DFT results

Al2EuTe4 (No. 125)
functional: PBE+U
E_f: -1.1 eV per atom